Computed values

optB88-vdW//rev-vdW-DF2 run on elementary step H2O* + O* → 2OH* on CoAl(110) with mixed Al/Co termination (remark: not checked against measurements) finished: reaction energy E_rxn, non-interacting separate adsorbates = -0.46 eV
optB88-vdW//rev-vdW-DF2 run on decomposition of adsorbed Al(C2H5)I to adsorbed AlI and adsorbed C2H5 on Al-terminated θ-CuAl2(001) (remark: this method puts whole depositions too far uphill) finished: reaction energy E_rxn, non-interacting separate adsorbates = 0.24 eV
ωB97M-V/SMD//B3LYP-D4 run on H2SO4-mediated Si–O bond scission in the SiO2 model cluster SiF3-OSiH3 in water, extra explicit H2O: 3, etchant: 1 mol/L, preassociated, mechanism: associative (remark: this method missed its lab check; in ωB97M-V/SMD it lies below a neighboring minimum, so is no barrier from that side) finished: Gibbs energy of activation Δ‡G for TS1 measured from the isolated reactants (formation of the Si-O bond, 25 °C) = 37.3 kJ/mol, ΔG of TS2 vs. separated reactants (H transfer, 25 °C) = 59.8 kJ/mol
LAK on r2SCAN geometries run on amorphous InZnO_x (In/Zn = 1/5), H atom (neighbours Zn at 1.62 Å (which has 4 O), In at 2.07 Å (5 O); nearest O at 2.56 and 2.61 Å) at interstitial H (charge -1; as H on metal; nearest metals Zn at 1.6 Å, In at 2.1 Å, Zn at 2.6 Å, Zn at 3.2 Å and Zn at 3.2 Å) (remark: such values missed their lab check, which had only other elements; a learned potential made the glass; usually not the lowest form at this charge) finished: ²H NMR quadrupolar coupling parameter C_Q = 0.050 MHz, EFG asymmetry parameter η = 0.55
rev-vdW-DF2 run on Nb3Cl7 (Cmce) (remark: not checked against measurements) finished: enthalpy of formation = -1.45 eV per atom
r2SCAN+rVV10 on rescaled rev-vdW-DF2 geometries run on F in place of one Ti atom 4.7 Å below the Si-terminated C54-TiSi2(111) surface, axes a < b < c, F relaxes off the site (remark: the same calculation in rev-vdW-DF2 missed its lab check on pure metals; the clean surface is partly reconstructed) finished: substitutional formation energy E_f (μ_F from gaseous HF minus 1/2 H2, μ_Ti from bulk solid Ti) = 4.56 eV
RPBE at r2SCAN's lattice run on IGZO (InGaZnO4) (P2/m), complex of substitutional N on the O site and substitutional Si on the Ga site, Ga and Zn ordered in rows, charge +1, C1 symmetry, local vibrational mode: the 2nd highest of 4, shared by the defect's N and Si (remark: its lab check passed, but had no case like this) finished: wave number within the harmonic approximation = 827 cm^-1
ωB97M-V//PBE0-D3(BJ) run on the gas-phase reaction Ti(C5Me5)(OMe)3 → Ti(C5Me5)H(OMe)2 + HCHO (remark: not checked against measurements) finished: ΔrH(298 K) = 208.4 kJ/mol, ΔG_rxn at 298 K and 1 bar = 161 kJ/mol, ΔG_rxn at 500 K and 1 bar = 127 kJ/mol, ΔG_rxn at 700 K and 1 bar = 94 kJ/mol